Simulation summary

[GFN1-xTB (tight binding)] Ga3Al3NAs5 in Pm, -1.2% uniaxial strain along [001]: strain energy E_s = 0.859 meV atom⁻¹, uniaxial stress (tension positive) = -1.115 GPa
[PBE] orthorhombic Fe2PtNi in Pmm2, no. 25: average DOS within approximately ±0.4 eV of the Fermi level = 0.834 states/eV per atom, spin polarization P close to the Fermi level = -34.08 %, largest local spin magnetic moment μ_spin = 2.761 Bohr magnetons
[TPSS] Sr2AlNbO6 in P4/mmm, on the lattice of Sr2ScNbO6 (remark: doubtful): average electron effective mass = 0.41 m0
[LAK] rhombohedral ordered Ru3Ge0.5Sn0.5 in R-3m, no. 166: theoretical band gap = 0.00 eV
[rev-vdW-DF2] rhombohedral ordered Sc0.5Ga0.5N in R-3m, no. 166: ΔE_f = -1.15 eV per atom
[LDA] hexagonal TiCo6Si2Ge4 in P-6m2, no. 187: ΔE_f = -0.51 eV per atom
[PBE] rock-salt hafnium carbide, -3% biaxial strain in the (001) plane, other dimensions held: average DOS within approximately ±0.2 eV of the Fermi level = 0.139 states/eV per atom, strain energy E_s = 49.33 meV atom⁻¹, mean in-plane stress (negative in compression) = -22.09 GPa
[PBE] triclinic Na4SnO4 (sodium orthostannate) in P-1, no. 2, -1% uniaxial strain along [001]: d_max from O to its first coordination shell = 2.007 Å, mean strain normal to the load axis = 0.308 %